Simulation summary

According to r2SCAN+rVV10//rev-vdW-DF2, the reaction Ti(CH3)2Cp2* → Ti(CH2)(CH3)Cp2* + H* on Si/Ti-terminated C54-TiSi2(131) (axes a < b < c) (remark: the same calculation in rev-vdW-DF2 missed its lab check; the barrier may be too low, as DFT didn't follow the whole path) has an activation barrier relative to the adsorbed reactant of 0.83 eV and an apparent activation barrier, referenced to the gas-phase reactant of -1.16 eV.
According to RPBE//rev-vdW-DF2, the reaction MoCp2Cl2* → MoCp2Cl* + Cl* on Mo(110) (remark: it probably has a faster way to split; further bonds break past the saddle) has an activation barrier relative to the adsorbed reactant of 0.29 eV and an apparent activation barrier, referenced to the gas-phase reactant of -0.64 eV.
At the rev-vdW-DF2 level, CH₃O(ads) → CH₃(ads) + O(ads) on the Rh(100) surface (remark: this method missed its lab check) shows an activation barrier relative to the adsorbed reactant of 1.45 eV.
According to r2SCAN+rVV10//rev-vdW-DF2, the reaction Ru(acac)2(CO)2* → Ru(acac)2(CO)* + CO* on Ru(0001) precovered with 3.8 NH per nm² (1.59 nm² cell, acac: acetylacetonate) (remark: the same calculation in rev-vdW-DF2 missed its lab check on clean surfaces' barriers) has an activation barrier relative to the adsorbed reactant of 0.11 eV and a transition-state destabilization relative to the clean surface, both energies referenced to the gas (positive = less stable) of 0.67 eV.
At the r2SCAN+rVV10//rev-vdW-DF2 level, the reaction Ir(MeCp)(cod)* → Ir(MeCp)* + cod* on Ir(211) precovered with 7.7 CO per nm² (1.82 nm² cell, cod: 1,5-cyclooctadiene) (remark: the same calculation in rev-vdW-DF2 missed its lab check on clean surfaces' barriers; a lower path may have been missed; DFT didn't follow the whole path) shows an activation barrier relative to the adsorbed reactant of 1.29 eV and an apparent activation barrier, referenced to the gas-phase reactant of -0.57 eV.
At the rev-vdW-DF2 level, the reaction Al(dmap)I* → Al(dmap)* + I* on Al/Cu-terminated θ-CuAl2(101) (dmap: 1-dimethylamino-2-propoxide) (remark: this method missed its lab check) shows an activation barrier relative to the adsorbed reactant of 0.27 eV.
According to r2SCAN+rVV10//rev-vdW-DF2, CO(ads) → C(ads) + O(ads) on RuAl(110) with Al/Ru termination (remark: the same calculation in rev-vdW-DF2 missed its lab check; the slab's lower magnetic state isn't used) has an activation barrier relative to the adsorbed reactant of 1.76 eV and an apparent activation barrier, referenced to the gas-phase reactant of -0.66 eV.
According to rev-vdW-DF2, the elementary step COH* → CO* + H* on D0₂₃-type ZrAl₃(110) with Al termination (remark: this method missed its lab check) has an activation barrier relative to the adsorbed reactant of 0.52 eV.